Simulation summary

compound, symmetry, system, method, volume per atom [Å³ per atom]
Hf2Si0.5Ga0.5, #140, random mixed crystal, r2SCAN, 19.1